DFT results

The (10-11) surface of trigonal La2Pd6In (space group P-3m1) (film thickness 3.9 Å) was studied in SG4, where its near-Fermi-level density of states (DOS, window half-width ≈ 0.2 eV) equals 0.537 states/eV per atom.
Within DFT-r2SCAN, the (101) surface of tetragonal Au5Zn4Ge (space group P4/mmm) (film thickness 12.5 Å) is found to have a near-Fermi-level density of states (DOS, window half-width ≈ 0.2 eV) of 0.258 states/eV per atom.
The (10-10) surface of MgFe2 (space group P63/mmc) (4.1 Å film) was studied in WC, where its near-Fermi-level density of states (DOS, window half-width ≈ 0.2 eV) equals 1.079 states/eV per atom, its degree of spin polarisation around EF equals -51.03 % and its maximum local spin moment equals 2.874 μ_B.
Within DFT-PBEsol, the (10-11) surface of rhombohedral Ir3Zn2 (space group R-3m) (film thickness 7.1 Å) is found to have a near-Fermi-level density of states (DOS, window half-width ≈ 0.2 eV) of 0.935 states/eV per atom.
Within DFT-PBEsol, the (101) surface of tetragonal Zr4Ag (space group I4/m) (film thickness 10.7 Å) is found to have a near-Fermi-level density of states (DOS, window half-width ≈ 0.2 eV) of 1.247 states/eV per atom.
A thin (10-10)-oriented layer of Cu7Zn2 (thickness of about 12 Å, with substitution of the outermost Cu by Au) was studied in DFT-PBEsol, where its near-Fermi-level density of states (DOS, window half-width ≈ 0.2 eV) equals 0.356 states/eV per atom.
A thin (001)-oriented layer of Y3AlSe2 (thickness ≈ 13 Å, indices referred to the ordered cell, Lu substituted for the outermost Y) was studied in DFT (LDA), where its near-Fermi-level density of states (DOS, window half-width ≈ 0.2 eV) equals 0.263 states/eV per atom.
Within DFT-PBEsol, the (10-10) surface of hexagonal Mg5Cu (space group P-62m) (film thickness 18.4 Å) is found to have a near-Fermi-level density of states (DOS, window half-width ≈ 0.2 eV) of 0.399 states/eV per atom.